First-principles data

DFT (r2SCAN) run on YAgSn in P6₃mc, hexagonal, +2.4% biaxial strain in the (0001) plane finished: volume = 24.6 Å^3/atom
HSEsol run on Mg₂AlBiO₆ in R3, rhombohedral, +0.8% biaxial strain in the (0001) plane finished: calculated bandgap energy = 3.10 eV